Crystal	Space group	Theory	AMSET-calculated best-axis power factor (PF) at 600 K, maximized over electron concentration [μW/(cm K²)]	Electrical conductivity at an electron concentration of 10¹⁹ cm⁻³ and 600 K (AMSET) [S/cm]	μe (n = 10¹⁹ cm⁻³, 600 K, AMSET) [cm² V⁻¹ s⁻¹]
ordered Hg₀.₂₅Zn₀.₇₅Te	Pmn2₁, No. 31	AMSET without the carriers' screening of phonons (r2SCAN's bands fitted to HSE06's, with spin-orbit coupling)	5.8	292	182
ordered MgSnAs₁.₅P₀.₅	C2, No. 5	AMSET without the carriers' screening of phonons (r2SCAN's bands fitted to HSE06's, with spin-orbit coupling)	8.6	405	253